Task: estimate the PBEsol result for VTi2Si2C5 (space group P3m1) (-1.5% biaxial strain in the (11-20) plane).
Answer: lattice strain perpendicular to the (11-20) planes 1.324 %

Task: estimate the HSE06 result for alpha-boron (space group #166) (+2.4% biaxial strain in the (11-20) plane).
Answer: lattice strain perpendicular to the (11-20) planes -0.616 %

Task: estimate the r2SCAN result for TiAlB4 (space group #191) (+3% biaxial strain in the (11-20) plane).
Answer: lattice strain perpendicular to the (11-20) planes -0.487 %

Q: What does r2SCAN give for zinc sulfide (ZnS) (space group #156) (-0.8% biaxial strain in the (11-20) plane)?
A: The lattice strain perpendicular to the (11-20) planes is 0.646 %.

Task: estimate the r2SCAN result for NiAs-type IrSn (-1.5% biaxial strain in the (11-20) plane).
Answer: lattice strain perpendicular to the (11-20) planes 1.833 %

Task: estimate the r2SCAN result for Cu3Sn (space group #194) (+1.2% biaxial strain in the (11-20) plane).
Answer: lattice strain perpendicular to the (11-20) planes -1.590 %

Task: estimate the r2SCAN result for Ag4Sn3Se8 (space group R-3m) (-1.6% biaxial strain in the (11-20) plane).
Answer: lattice strain perpendicular to the (11-20) planes 1.719 %

Q: What does r2SCAN give for RhCo7 (space group #187) (+2.4% biaxial strain in the (11-20) plane)?
A: The lattice strain perpendicular to the (11-20) planes is -2.060 %.

Q: What does r2SCAN give for RuNi2Al3 (space group P-3m1) (+1.5% biaxial strain in the (11-20) plane)?
A: The lattice strain perpendicular to the (11-20) planes is -1.150 %.

Q: What does r2SCAN give for SrRu2O6 (space group #162) (+0.75% biaxial strain in the (11-20) plane)?
A: The lattice strain perpendicular to the (11-20) planes is -0.706 %.

Task: estimate the PBEsol result for FeCoSi (space group #156) (-1% biaxial strain in the (11-20) plane).
Answer: lattice strain perpendicular to the (11-20) planes 0.769 %

Task: estimate the PBEsol result for hexagonal tricobalt nitride (-1% biaxial strain in the (11-20) plane).
Answer: lattice strain perpendicular to the (11-20) planes 1.018 %

Task: estimate the r2SCAN result for Ba4Pt2AuZn (space group #187) (+0.8% biaxial strain in the (11-20) plane).
Answer: lattice strain perpendicular to the (11-20) planes -0.672 %

Q: What does r2SCAN give for In2Ga4AlSb7 (space group #160) (+4.5% biaxial strain in the (11-20) plane)?
A: The lattice strain perpendicular to the (11-20) planes is -2.176 %.

Q: What does HSE06 give for CaZrSeO6 (space group #149) (+0.8% biaxial strain in the (11-20) plane)?
A: The lattice strain perpendicular to the (11-20) planes is -0.585 %.

Task: estimate the r2SCAN result for V3NbAl2N2 (space group P3m1) (+1.5% biaxial strain in the (11-20) plane).
Answer: lattice strain perpendicular to the (11-20) planes -0.967 %

Q: What does HSE06 give for Pb3CdS2Se2 (space group #160) (-1.5% biaxial strain in the (11-20) plane)?
A: The lattice strain perpendicular to the (11-20) planes is 1.690 %.

Task: estimate the r2SCAN result for Ca2TiRh3 (space group #166) (+2.4% biaxial strain in the (11-20) plane).
Answer: lattice strain perpendicular to the (11-20) planes -1.919 %

Task: estimate the r2SCAN result for Al4N2PAs (space group #160) (+2.4% biaxial strain in the (11-20) plane).
Answer: lattice strain perpendicular to the (11-20) planes -1.455 %

Task: estimate the r2SCAN result for Ga3Al2P4Sb (space group #160) (-2.25% biaxial strain in the (11-20) plane).
Answer: lattice strain perpendicular to the (11-20) planes 1.413 %

Task: estimate the r2SCAN result for hexagonal molybdenum phosphide (+2% biaxial strain in the (11-20) plane).
Answer: lattice strain perpendicular to the (11-20) planes -1.383 %

Q: What does HSE06 give for In4AlP4As (space group #160) (-1% biaxial strain in the (11-20) plane)?
A: The lattice strain perpendicular to the (11-20) planes is 0.694 %.

Q: What does HSE06 give for wurtzite GaAs (space group P63mc) (+1.5% biaxial strain in the (11-20) plane)?
A: The lattice strain perpendicular to the (11-20) planes is -0.698 %.

Q: What does r2SCAN give for BaGe4O9 (space group P321) (-0.8% biaxial strain in the (11-20) plane)?
A: The lattice strain perpendicular to the (11-20) planes is 0.688 %.

Q: What does r2SCAN give for hexagonal Laves phase Mn2Co3Ge (-0.5% biaxial strain in the (11-20) plane)?
A: The lattice strain perpendicular to the (11-20) planes is 0.338 %.

Q: What does r2SCAN give for Hg2Zn2S3Te (space group #160) (+1% biaxial strain in the (11-20) plane)?
A: The lattice strain perpendicular to the (11-20) planes is -1.027 %.

Q: What does r2SCAN give for Mg2Hg6S5Se3 (space group P3m1) (-1.2% biaxial strain in the (11-20) plane)?
A: The lattice strain perpendicular to the (11-20) planes is 1.425 %.

Task: estimate the r2SCAN result for Ta2TiSi3C6 (space group #156) (+3% biaxial strain in the (11-20) plane).
Answer: lattice strain perpendicular to the (11-20) planes -1.518 %

Q: What does r2SCAN give for CdGaSbS (space group #160) (+1.5% biaxial strain in the (11-20) plane)?
A: The lattice strain perpendicular to the (11-20) planes is -0.972 %.

Q: What does r2SCAN give for Pt2NiSi3 (space group #160) (-3% biaxial strain in the (11-20) plane)?
A: The lattice strain perpendicular to the (11-20) planes is 4.345 %.

Q: What does HSE06 give for Ga4AlBAs6 (space group #156) (+2% biaxial strain in the (11-20) plane)?
A: The lattice strain perpendicular to the (11-20) planes is -1.002 %.

Q: What does r2SCAN give for VWZn (space group #156) (+1% biaxial strain in the (11-20) plane)?
A: The lattice strain perpendicular to the (11-20) planes is -0.793 %.